RPBE//r2SCAN+rVV10 gives the reaction AlCl3 → AlCl2* + Cl* (dissociative adsorption) on clean iridium (111) surface (1.02 nm² cell) (remark: not checked against measurements) a reactant adsorption energy (negative if bound) of -0.66 eV, a product energy referenced to the separated reactants of -0.27 eV and an E_rxn at the most stable site found (product vs. separated reactants) of -0.47 eV.